Calculated properties

Calculations on a C atom (in C6H18N3Zr; bonded to 3 H and N; one of 6 alike) of the adsorbed product of the step O-H* + Zr(NMe2)4 → O-Zr(NMe2)3* + HNMe2 on hydroxylated anatase TiO2 (001) facet with 4.7 singly coordinated OH groups per nm² (coverage 0.78 per nm²) with PBEsol ΔSCF on r²SCAN+rVV10 geometries (remark: its lab check passed, but had no case like this; the real surface's full reconstruction is left out; the product may have lower forms) yield a core-level C 1s binding energy (from the vacuum level of the adsorbate-free surface, calibrated to one measured line) of 290.66 eV. Calculations on the reaction PF3* → PF2* + F* on Co/Si-terminated CoSi2(110) with rev-vdW-DF2 yield a P-F distance in the transition state (breaking bond) of 2.02 Å, a magnitude of the transition state's imaginary frequency (rigid slab) of 206 cm-1, a net Bader charge on the adsorbate in the transition state of -0.49 e and a zero-point correction to the forward barrier of -0.04 eV. Calculations on a Si atom (bonded to 4 O at 1.62 to 1.63 Å; 4.4 Å from the defect's centre; 1.1 Å into the amorphous SiO2 from the Si/SiO2 interface at the channel's lower face) at interstitial H (charge -1; 0.6 Å into the amorphous SiO2 from the SiO2/HfO2 interface nearest the channel's lower face) in a stack of HfO2-on-SiO2 dielectric stack on the (110) surface of silicon with PBEsol ΔSCF on HSE06 geometries (remark: atoms' shifts narrowly missed their lab check; one small model of the interface; the frozen core made Si's shifts 12% too large in test molecules) yield a core-level Si 2p binding-energy shift (relative to the same atom without the defect) of -0.13 eV, an initial-state part of the Si 2p shift (relative to the same atom without the defect) of -0.14 eV and a final-state (screening) part of the Si 2p shift (relative to the same atom without the defect) of 0.01 eV. With r²SCAN+rVV10, we obtain for SiF4 adsorbed on Si(111), with one Cl on each top Si atom (coverage 0.87 per nm², intact) a shortest nonbonded distance from adsorbate F to surface Cl of 3.32 Å and a largest change in Si-F bond length on adsorption of 0.001 Å. With r²SCAN on HSE06 geometries, we obtain for a Ca-on-Ga substitution neighboring a Mg-on-Ga substitution (CaGa–MgGa) in GaN (charge 0, spin 1, about C1 symmetry, nucleus: Ca with 4 N at 2.19 to 2.27 Å, part of the defect, 2.23 Å from the atom with the most spin) (remark: the isotropic part lacks core polarization) an isotropic ⁴³Ca hyperfine coupling a of -9.34 MHz and an axial ⁴³Ca hyperfine coupling b (A∥ = a + 2b) of -2.86 MHz. Calculations on the band of the Si-O stretch of OH bonded to Si (mixed with the motion of the slab's own bonds; the higher in wavenumber of 2 such; one mode per cell) at the reacting site before the step O-HfCl3* + H2O → O-HfCl2(OH)* + HCl (earlier: HfCl4 binds at O-H and loses Cl as HCl) on α-cristobalite SiO2(101) with 4.9 single silanols per nm² (1.6 nm² cell) with DFT-PBEsol (remark: such values missed their lab check in r2SCAN+rVV10) yield a harmonic wavenumber of 975 cm-1. Calculations on an O atom (bonded to 1 In, 1 Ga and 1 Zn; 3.07 Å from the defect) at an O vacancy with one H 2.6 Å away (charge -1; as H on metal; the missing O was bonded to 2 In and 2 Zn; the metals nearest to the vacant site are In at 1.6 Å, In at 2.0 Å, Zn at 2.2 Å, Zn at 2.3 Å and Ga at 3.4 Å) in amorphous InGaZnO4 of low density (5.24 g/cm³) with DFT-r2SCAN (remark: such values missed their lab check; a learned potential made the glass; metals trap two of the electrons, and in HSE06 such forms are almost never as stable as charge +1) yield a quadrupole coupling C_Q of ¹⁷O of -4.64 MHz and a field-gradient asymmetry η of 0.70. With r²SCAN+rVV10, we obtain for the reaction La-O + H2 → La-H + H-O of one molecule with one La-O bond in amorphous-phase La2Si2O7 (at one 2.53 Å bond picked as typical, with the attacked La bonded to 8 O, and the leaving O to 4 La at angles of 93°, 103° and 111° to the bond) (remark: a learned potential made the glass; other bonds change too; counted from a lower form of the glass) a zero-point correction to the energy of the molecule beside the bond before it reacts (relative to the free gas and the empty glass) of 0.19 eV, a zero-point correction to the transition-state energy (relative to the free gas and the empty glass) of 0.20 eV and a zero-point correction to the reaction energy (from the free gas and the empty glass) of 0.20 eV. Calculations on the reaction CuI* → Cu* + I* on Al/Cu-terminated θ-CuAl2(101) with optB88-vdW//rev-vdW-DF2 (remark: the same calculation in rev-vdW-DF2 missed its lab check) yield an activation barrier from the adsorbed reactant of 0.02 eV and an energy of the transition state relative to the gas-phase reactant of -3.22 eV. Calculations on layered hexagonal phase of GaN containing calcium at 25% and germanium at 25% of the cation sites, constrained to stay flat (stress-free, one quasi-random Ga24Ca12Ge12N48 cell) with DFT (LDA) (remark: not checked against measurements) yield an energy relative to the wurtzite phase of 311.1 meV per formula unit. Calculations on an N atom (bonded to 2 C and Al, and to Ru of the surface; one of 2 alike) of intact adsorbed Al(NMe2)3 on Ru(0001)-(1×1)-H with H in all fcc hollows (coverage 0.99 per nm²) with RPBE ΔSCF on r²SCAN+rVV10 geometries (remark: its lab check passed, but had no case like this; a bond of the surface opens) yield a core-level N 1s binding energy (from the Fermi level, calibrated to one measured line) of 397.77 eV. Calculations on the etch step (*Ge)2(*GeH)Ge(SH) + H2O(g) + H2O(g) → (*Ge)2(*GeH)Ge(OH) + H2O(g) + H2S(g) (H2O replacing SH, with a second H2O as the proton's relay) on Ge(100)-(2×1) with mixed SH/H termination, one SH and one H on every dimer, all SH on a common side of the row (at a site where one Ge atom starts bonded to S at 2.26, Ge at 2.45, Ge at 2.46, Ge at 2.50 Å, 1.28 nm² cell) with transition-state theory on rev-vdW-DF2//r²SCAN+rVV10 (remark: r2SCAN+rVV10 missed its lab check on barriers; the products lie above the transition state) yield a log10 of the rate constant of crossing the barrier in s⁻¹ (from the adsorbed state, 25 °C) of -6.9, a log10 of the rate constant of crossing the barrier in s⁻¹ (from the adsorbed state, 250 °C) of 1.0 and a log10 of the rate constant of crossing the barrier in s⁻¹ (from the adsorbed state, 600 °C) of 5.1. Calculations on the ligand transfer F* + Ga(CH3)3 → CH3* + GaF(CH3)2, which hands CH3 to a top Al atom (originally bonded to 4 F and 2 O) on amorphous AlOF model (1.39 nm² cell) with r²SCAN+rVV10 (remark: not checked against measurements; one site of one small amorphous model; the starting site has a lower form) yield an energy of the most strongly bound state found (relative to the separated reactants) of -1.62 eV. With HSE06 on r²SCAN+rVV10 geometries, we obtain for a bilayer of GaSe-type GaInTe2 (Te-Ga-In-Te from the bottom) in AbbA BaaB stacking (sites lettered from the bottom, anions in capitals) (remark: not checked against measurements) a calculated band gap of 1.52 eV. Calculations on initially bare amorphous HfO2, after adsorbing 15.1 HF per nm² (1.20 nm² cell) with r²SCAN+rVV10 (remark: a rebuilt layer, which a real surface needn't reach; one patch of a glass that a learned potential made) yield a mean Bader charge (added F bonded to 2 Hf) of -0.77 e and a mean F-Hf bond length (added F bonded to 2 Hf) of 2.162 Å. With PBEsol on HSE06 geometries, we obtain for an In-on-Zn substitution neighboring a N-on-O substitution (InZn–NO) in ZnO (charge +1, spin 1/2, about C1 symmetry, nucleus: Zn with 3 O at 1.96 to 1.99 Å and 1 N at 1.98 Å, 1.98 Å from the atom with the most spin) a quadrupole coupling eQVzz/h of ⁶⁷Zn of 10.1 MHz and a net spin on the atom (in its Voronoi cell) of 0.024 electrons.